Simulation summary

crystal; symmetry; method; net moment [μB/atom]
Ni5 Pt3; I-4m2; BEEF-vdW; 0.61